Crystal; Symmetry; Theory; Volume per atom [Å^3/atom]
In7AlP7As; Pm; GGA-PBEsol; 25